bare W(110), Ru atom (bonded to 7 C, and to 3 W of the surface) of intact adsorbed (2,4-dimethylpentadienyl)(ethylcyclopentadienyl)ruthenium, coverage 0.88 per nm² by r2SCAN+rVV10 (remark: partly dissociated, with a bond stretched by over 18%) → smallest bond length d(Ru–C) 2.11 angstrom, max. Ru-C bond distance 2.41 angstrom, min. Ru-W bond length (to surface) 2.70 angstrom, longest Ru–W(surf) bond length 2.80 angstrom, height relative to the topmost heavy atom of the surface before adsorption 2.3 angstrom
bare C54-TiSi2(001), Ru atom (bonded to 6 C, and to 2 Si and 2 Ti of the surface) of intact adsorbed RuCp2, coverage 0.64 per nm² by r2SCAN+rVV10 (remark: the thin slab distorts; the surface is metastable, as it has a lower form; partly dissociated, with a bond stretched by over 18%) → smallest bond length d(Ru–C) 2.22 angstrom, max. Ru-C bond distance 2.32 angstrom, min. Ru-Si bond length (to surface) 2.34 angstrom, longest Ru–Si(surf) bond length 2.36 angstrom, min. Ru-Ti bond length (to surface) 2.82 angstrom, longest Ru–Ti(surf) bond length 3.07 angstrom
clean (0001) surface of ruthenium, Ru atom (bonded to 8 C, and to 3 Ru of the surface) of intact adsorbed (benzene)(1,3-cyclohexadiene)ruthenium, coverage 0.99 per nm² by r2SCAN+rVV10 (remark: partly dissociated, with a bond stretched by over 18%; at best metastable, as a reacted form is lower) → smallest bond length d(Ru–C) 2.15 angstrom, max. Ru-C bond distance 2.53 angstrom, shortest bond length Ru-Ru (to the surface) 2.64 Å, longest bond length Ru-Ru (to the surface) 2.88 Å, height relative to the topmost heavy atom of the surface before adsorption 2.2 angstrom
amorphous SiO₂ surface at a coverage of 4.1 OH per nm², Ru atom (in a molecule with no bond to the surface; bonded to 7 C) of intact adsorbed tricarbonyl(1,3-cyclohexadiene)ruthenium, coverage 0.69 per nm² by r2SCAN+rVV10 (remark: one small patch, and a learned potential made the glass; the surface is metastable, as it has a lower form) → smallest bond length d(Ru–C) 1.86 angstrom, max. Ru-C bond distance 2.23 angstrom, height relative to the topmost heavy atom of the surface before adsorption 0.0 angstrom